| Compound | Symmetry | System | Theory | Remark | Anisotropic component (A∥ − A_iso)/2 of the ⁹¹Zr hyperfine tensor [MHz] |
|---|---|---|---|---|---|
| monoclinic ZrO2 | P21/c | Cl on O's site next to a vacancy of O, charge -2, spin 1/2, on the O site with 4 Zr at a mean 2.21 Å and the O site with 3 Zr at a mean 2.09 Å, about C1 symmetry, nucleus: Zr with 6 O at 2.10 to 2.30 Å, with the most spin | DD-PBE0 on HSE06 geometries | hardly checked against measurements for such a metal; the orbital term is left out, and may be large; the isotropic part lacks core polarization | 6.50 |